Task: estimate the r2SCAN+rVV10 result for tetragonal Al₂BiSb (102) [#122].
Answer: surface energy 0.7 J/m²

Task: estimate the DFT (r2SCAN) result for rhombohedral Sm₂FeIr₃ (0001) [#166].
Answer: surface energy 1.9 J/m²

Task: estimate the DFT (r2SCAN) result for monoclinic Zn₁₆Se₁₅I (001) [#8].
Answer: surface energy 0.3 J/m²

Task: estimate the DFT (r2SCAN) result for rhombohedral Lu₂MgNi₉ (112̄6) [#160].
Answer: surface energy 2.0 J/m²